DFT results

Calculations on C4H8Cl2GeO2 in C2/c with r2SCAN+rVV10 shifted to the HSE06 gap yield a long-wavelength limit of the optical refractive index n_∞ of 1.75, a high-frequency dielectric constant ε_∞ of 3.06, a refractive index at a wavelength of 589 nm of 1.78, a birefringence in the long-wavelength limit of 0.076, a 589 nm birefringence of 0.084 and a V_d of 34. Calculations on In5Bi intermetallic in #12 with r²SCAN yield a reflectivity at 450 nm of 83 %, a reflectivity at 550 nm of 83 %, a reflectivity at 633 nm of 82 % and a reflectivity at 650 nm of 81 %. With HSE06, we obtain for SrMn2As2 (strontium manganese arsenide) in #139 a calculated smallest direct gap of 1.38 eV. Calculations on Au5ZnSb (gold zinc antimonide) in #123 with r²SCAN yield a G of 20.3 GPa, a Young modulus of 57.5 GPa, a Poisson coefficient of 0.42, a ρ_calc of 14.4 g/cm³, a bulk modulus under hydrostatic loading of 114 GPa and a universal anisotropy index (5G_V/G_R + K_V/K_R − 6) of 0.73.